DFT results

[harmonic transition-state theory on rev-vdW-DF2] dissociation of adsorbed CH2C(CH)CH2O into adsorbed CH2C(C)CH2O and H on Ru(10-15) (remark: this method missed its lab check on barriers): log10 of the forward rate constant in s⁻¹ (200 °C) = 13.0, log10 of the forward rate constant in s⁻¹ (300 °C) = 13.1, log10 of the forward rate constant in s⁻¹ (400 °C) = 13.1, log10 of the backward rate constant in s⁻¹ (300 °C, per site at unit coverages) = 5.7
[harmonic transition-state theory on optB88-vdW//rev-vdW-DF2] the reaction Al(CH3)2Br* → Al(CH3)2* + Br* on Mo(321) (remark: the same calculation in rev-vdW-DF2 missed its lab check on barriers; the barrier may be too low, as DFT didn't follow the whole path): log10 of the forward rate constant in s⁻¹ (200 °C) = 11.1, log10 of the forward rate constant in s⁻¹ (300 °C) = 11.3, log10 of the forward rate constant in s⁻¹ (400 °C) = 11.5, log10 of the backward rate constant in s⁻¹ (300 °C, per site at unit coverages) = 4.3, log10 of the reaction probability per collision from the gas (300 °C) = 0.0